First-principles data

Crystal & Case & Theory & Remark & Binding energy of H relative to a free H atom (positive if bound), charge state 0 before and after binding [eV] \\
\hline
O-deficient site (V_O) with added H close to the a-Al$_{2}$O$_{3}$/a-SiO$_{2}$ interface & at a depth of 0.6 Å in amorphous Al$_{2}$O$_{3}$ from interface 1 & r2SCAN meta-GGA & one site in one model; not checked against measurements & 1.49 \\